r²SCAN gives neutral V_Mn in MnNi₃Al₄ [P4/mmm, no. 123] (Mn-rich) an E_f of 1.19 eV.
r²SCANh gives neutral V_Te in Sr₅Ge₂Te₂ [Cmce, no. 64] (Te-rich) an E_f of 4.62 eV.
r²SCAN+rVV10 predicts that a neutral Ag vacancy in AgHg2InS4 [I-42m] (Ag-rich) has an E_f of 0.98 eV.
r²SCAN+U gives neutral V_O in Cs₈Fe₈SnSi₁₅O₄₈ [P1, no. 1] (O-rich) an E_f of 2.78 eV.
r²SCAN gives neutral V_O in PbBe₄TiO₇ [P6₃mc, no. 186] (O-rich) an E_f of 6.64 eV.
r²SCAN gives neutral V_Pt in CaPt₈ [I4/mmm, no. 139] (Pt-rich) an E_f of 0.44 eV.
r²SCAN predicts that a neutral O vacancy in CsIr2O6 [Fd-3m] (O-rich) has an E_f of 2.02 eV.
r²SCAN gives neutral V_O in Li₂Al₂W₃TeO₁₆ [P1, no. 1] (O-rich) an E_f of 1.93 eV.
r²SCAN predicts that neutral V_O in Sr₄Ir₆O₁₉ [I23, no. 197] (O-rich) has an E_f of 1.06 eV.
r²SCAN predicts that neutral V_Bi in BiAlS₂ [P2/c, no. 13] (Bi-rich) has an E_f of 0.75 eV.
r²SCAN+U predicts that a neutral O vacancy in Ba2CoSbO6 [P-6m2] (O-rich) has an E_f of 2.52 eV.
r²SCAN+U predicts that neutral V_Ti in Na₂Ti₃Cl₈ [R3̄m, no. 166] (Ti-rich) has an E_f of 2.17 eV.
r²SCAN+rVV10 gives neutral V_N in Mn₃AlN [Pm3̄m, no. 221] (N-rich) an E_f of 1.52 eV.
r²SCAN predicts that a neutral N vacancy in LuInZr2N2 [P63/mmc] (N-rich) has an E_f of 4.31 eV.
r²SCANh gives neutral V_Ga in RbGaH₃ [P2₁/c, no. 14] (Ga-rich) an E_f of 1.84 eV.
r²SCAN gives neutral V_Se in Li₂HfSe₃ [C2/m, no. 12] (Se-rich) an E_f of 4.18 eV.